Calculated properties

At the r2SCAN+U level, Co$_{3}$CuF$_{12}$Tl$_{2}$ (P1, #1) shows a mean Bader charge (Tl) of 0.92 e, a mean Bader charge (Cu) of 1.46 e, a mean Bader charge (Co) of 1.85 e and a mean Bader charge (F) of -0.74 e. At the r2SCAN level, CoGa$_{4}$Ir$_{2}$Y (R$\bar{3}$m, #166) shows an elastic constant (C11) of 258 GPa, an elastic constant (C12) of 124 GPa, an elastic constant (C13) of 80.1 GPa, an elastic constant (C33) of 164 GPa, an elastic constant (C44) of 58.3 GPa and an elastic constant (C14) of -37.2 GPa. According to r2SCAN, RhPd3Si4 (Pm) has a volume of 14.5 Å³/atom. According to r2SCAN+rVV10, BaOSnTe (Pnma, #62) has an elastic constant (C44) of 29.9 GPa, an elastic constant (C55) of 27.3 GPa and an elastic constant (C66) of 33.3 GPa. According to r2SCAN, Ag$_{3}$AlMg (P2$_{1}$/c, #14) has a field gradient Vzz (Mg) of -0.23 ×10²¹ V/m², a field gradient's asymmetry (Mg) of 0.77, a quadrupole coupling size (Mg) of 1.10 MHz, a highest NQR line (Mg) of 0.302 MHz, a field gradient Vzz (Al) of 0.57 ×10²¹ V/m² and a field gradient's asymmetry (Al) of 0.91. According to r2SCAN, AlMn$_{5}$ (Cmmm, #65) has a mean Bader basin volume (Mn) of 14.2 Å³ and a mean Bader basin volume (Al) of 11.7 Å³. According to r2SCAN+U+rVV10, Br$_{6}$HfNi (P$\bar{3}$1c, #163) has a volume of 28.4 Å³/atom. At the r2SCAN level, Ga$_{2}$NiPt$_{9}$ (P4/mmm, #123) shows a mean Bader basin volume (Ni) of 9.9 Å³, a mean Bader basin volume (Pt) of 16.3 Å³ and a mean Bader basin volume (Ga) of 10.2 Å³. At the r2SCAN level, CoNi$_{5}$Zn$_{4}$ (P4/mmm, #123) shows a volume of 11.4 Å³/atom. According to r2SCAN, MnSi$_{3}$Ta$_{4}$ (I4/mcm, #140) has an elastic constant (C11) of 374 GPa, an elastic constant (C12) of 145 GPa, an elastic constant (C13) of 103 GPa, an elastic constant (C33) of 382 GPa, an elastic constant (C44) of 79.1 GPa and an elastic constant (C66) of 154 GPa. At the r2SCAN level, Al$_{2}$NbTi$_{3}$ (P$\bar{3}$m1, #164) shows a permittivity at 633 nm (ε1) of 3.2 and a permittivity at 633 nm (ε2) of 25. According to r2SCAN+U, CaNpO$_{4}$Rb$_{2}$ (P2/m, #10) has a formation energy of -2.75 eV/atom. At the r2SCAN level, CrIn$_{2}$Ni$_{9}$ (P4/mmm, #123) shows a magnetic moment of 0.03 μB/atom. According to r2SCAN, Mn$_{2}$TiC (P4/nmm) has a formation energy of -0.47 eV/atom. According to r2SCAN, Na$_{3}$O$_{14}$V$_{5}$ (P31m, #157) has an electron density of states mass of 5.2 m_e, an effective density of conduction states at 300 K of 3e+20 per cm³, a distance to the next conduction band of 0.00 eV, a hole mass of 11 m_e, a hole density of states mass of 14 m_e and an effective density of valence states at 300 K of 1.3e+21 per cm³. According to r2SCAN, Au$_{2}$In$_{3}$La$_{3}$ (P$\bar{6}$2m, #189) has an electrons per atom (filled shells, La 5d) of 2.2, a band centre from the Fermi level (filled shells, La 5d) of -2.43 eV, an electrons per atom (filled shells, La 4f) of 0.2, a band centre from the Fermi level (filled shells, La 4f) of -1.82 eV, an electrons per atom (filled shells, Au 5d) of 9.5 and a band centre from the Fermi level (filled shells, Au 5d) of -5.20 eV.